the decomposition of surface-bound MoOF4 to surface-bound MoOF3 and F on Mo(110) with 10.7 coadsorbed CO per nm² (1.12 nm² cell) was studied in harmonic transition-state theory on r²SCAN+rVV10//rev-vdW-DF2 (remark: the same calculation in rev-vdW-DF2 missed its lab check on clean surfaces' barriers; a ligand has nearly left the adsorbed molecule; may be too fast, as any rise to the separated fragments isn't counted), where its log10 of the forward rate constant in s⁻¹ (200 °C) equals 9.1, its log10 of the forward rate constant in s⁻¹ (300 °C) equals 9.7 and its log10 of the forward rate constant in s⁻¹ (400 °C) equals 10.2.
the reaction Ru(PhEt)(chd)* → Ru(cyclo[CH2CHCHCHCHCH])(PhEt)* + H* on Ru(10-15) precovered with 5.9 O per nm² (1.69 nm² cell, PhEt: ethylbenzene, chd: 1,3-cyclohexadiene) was studied in harmonic transition-state theory on RPBE//rev-vdW-DF2 (remark: a bond is so stretched that an adsorbate may be little more than its pieces; the layer rearranges into a higher form than its reference, and a lower one may exist; the search may have missed a lower arrangement of the layer; may be too fast, as any rise to the separated fragments isn't counted; the reactant is unbound in this method, so this means little), where its log10 of the forward rate constant in s⁻¹ (200 °C) equals 13.0, its log10 of the forward rate constant in s⁻¹ (300 °C) equals 13.1 and its log10 of the forward rate constant in s⁻¹ (400 °C) equals 13.1.
Within harmonic transition-state theory on r²SCAN+rVV10//rev-vdW-DF2, the reaction RhH(CO)4* → Rh(CO)4* + H* on Rh(111) precovered with 7.9 O per nm² (1.01 nm² cell) (remark: the same calculation in rev-vdW-DF2 missed its lab check on clean surfaces' barriers; a ligand is bound by another atom than usual; the layer rearranges into a higher form than its reference, and a lower one may exist; an adsorbed state may be short-lived; it may split as it lands; the search may have missed a lower arrangement of the layer; the saddle is mainly another motion than the bond's breaking; the slab's lower magnetic state isn't used; may be too fast, as any rise to the separated fragments isn't counted) is found to have a log10 of the forward rate constant in s⁻¹ (200 °C) of 12.3, a log10 of the forward rate constant in s⁻¹ (300 °C) of 12.6 and a log10 of the forward rate constant in s⁻¹ (400 °C) of 12.8.
the decomposition of surface-bound Ir(CH2CHCH2)(CO)3 to surface-bound Ir(CH2CCH2)(CO)3 and H on Ir(211) with 7.7 coadsorbed NH per nm² (1.82 nm² cell) was studied in harmonic transition-state theory on RPBE//rev-vdW-DF2 (remark: an adsorbed state may be short-lived; it may split as it lands; the barrier may be far too high, as the path may not begin at the reactant's lowest pose; may be too fast, as any rise to the separated fragments isn't counted), where its log10 of the forward rate constant in s⁻¹ (200 °C) equals 9.9, its log10 of the forward rate constant in s⁻¹ (300 °C) equals 10.4 and its log10 of the forward rate constant in s⁻¹ (400 °C) equals 10.9.
Within harmonic transition-state theory on rev-vdW-DF2, H–O bond scission of OH* to H* + O* over the Al/Ru termination of RuAl(110) (remark: this method missed its lab check on barriers) is found to have a log10 of the forward rate constant in s⁻¹ (200 °C) of 5.6, a log10 of the forward rate constant in s⁻¹ (300 °C) of 6.9, a log10 of the forward rate constant in s⁻¹ (400 °C) of 7.7 and a log10 of the backward rate constant in s⁻¹ (300 °C, per site at unit coverages) of 1.2.
Al(C2H5)3F* → Al(C2H5)2F* + C2H5* on aluminum-terminated D0₂₃-phase ZrAl3(110) was studied in harmonic transition-state theory on RPBE//rev-vdW-DF2, where its log10 of the forward rate constant in s⁻¹ (200 °C) equals 8.5, its log10 of the forward rate constant in s⁻¹ (300 °C) equals 9.3, its log10 of the forward rate constant in s⁻¹ (400 °C) equals 10.0 and its log10 of the backward rate constant in s⁻¹ (300 °C, per site at unit coverages) equals 7.0.
Within harmonic transition-state theory on rev-vdW-DF2, the surface reaction cyclo[CCHCH2CH2CHCHCHCH]ad → cyclo[CCHCH2CHCHCHCHCH]ad + Had on Al/Cu-terminated θ-CuAl2(101) (remark: this method missed its lab check on barriers; the barrier may be too low, as DFT didn't follow the whole path) is found to have a log10 of the forward rate constant in s⁻¹ (200 °C) of 0.8, a log10 of the forward rate constant in s⁻¹ (300 °C) of 3.0, a log10 of the forward rate constant in s⁻¹ (400 °C) of 4.6 and a log10 of the backward rate constant in s⁻¹ (300 °C, per site at unit coverages) of 3.6.